CeCm₄O₁₀ [I4/mmm, no. 139] was studied in r2SCAN meta-GGA, where its formation energy with SOC equals -3.203 eV per atom and its DOS(E_F) (with SOC) equals 0.48 per eV per atom.
Within r2SCAN meta-GGA, CmIn [P4/mmm, no. 123] is found to have a formation energy with SOC of -0.519 eV per atom and a DOS(E_F) (with SOC) of 0.65 per eV per atom.
Within r2SCAN meta-GGA, Y₂CmN₃ [P3̄m1, no. 164] is found to have a formation energy with SOC of -1.822 eV per atom and a DOS(E_F) (with SOC) of 0.04 per eV per atom.
CmPtAs [P6̄m2, no. 187] was studied in r2SCAN meta-GGA, where its formation energy with SOC equals -1.234 eV per atom and its DOS(E_F) (with SOC) equals 0.27 per eV per atom.
CmPdCuSi₂ [I4̄m2, no. 119] was studied in r2SCAN meta-GGA, where its formation energy with SOC equals -0.730 eV per atom and its DOS(E_F) (with SOC) equals 0.33 per eV per atom.
CmAs [Fm3̄m, no. 225] was studied in r2SCAN+rVV10, where its formation energy with SOC equals -1.609 eV per atom and its DOS(E_F) (with SOC) equals 0.10 per eV per atom.
Within r2SCAN meta-GGA, PbCmV₂O₈ [I4̄m2, no. 119] is found to have a formation energy with SOC of -2.489 eV per atom.
Cm₃CoAl₃Ge₂ [P6̄2m, no. 189] was studied in r2SCAN meta-GGA, where its formation energy with SOC equals -0.651 eV per atom and its DOS(E_F) (with SOC) equals 0.34 per eV per atom.
Within r2SCAN meta-GGA, LaCuCmO₄ [I4mm, no. 107] is found to have a formation energy with SOC of -2.795 eV per atom.
Within r2SCAN meta-GGA, Ac₃Cu₂CmO₈ [P4mm, no. 99] is found to have a formation energy with SOC of -2.768 eV per atom and a DOS(E_F) (with SOC) of 0.33 per eV per atom.
Ba₂ScCmO₆ [Fm3̄m, no. 225] was studied in r2SCAN meta-GGA, where its formation energy with SOC equals -3.137 eV per atom and its DOS(E_F) (with SOC) equals 0.27 per eV per atom.
Within r2SCAN meta-GGA, LaCm2N3 [C2/m] is found to have a formation energy with SOC of -1.538 eV per atom and a DOS(E_F) (with SOC) of 0.09 per eV per atom.